Calculated properties

HgZnSSe [Pm] by HSE06 => computed largest energy gap near the Fermi level 0.975 eV, computed E_LUMO − E_HOMO 0.975 eV
Rb₂ThSnS₄ [P2/m], neutral V_Sn center, 32-atom cell by HSE06 (remark: doubtful) => computed largest energy gap near the Fermi level 1.312 eV
2H-CuAlO2 [P63/mmc], Rh substituting for Cu, 12.5% Rh by HSE06 => computed largest energy gap near the Fermi level 1.157 eV, computed E_LUMO − E_HOMO 0.800 eV
La₃LuO₆ [R3̄], N_O center (site 1 of 2), 1 in 24 by HSE06 => computed largest energy gap near the Fermi level 2.356 eV, computed E_LUMO − E_HOMO 2.356 eV, total magnetic moment per cell 1 μB, highest spin moment of any atom 0.770 μB